With HSE06+D3(BJ), we obtain for GaTl3O4Cl4 (space group Fmm2, no. 42) a V/N of 19.2 Å^3/atom.
Calculations on Sr2PtAu3 (space group R-3m) with PBEsol yield a V/N of 21.2 Å^3/atom.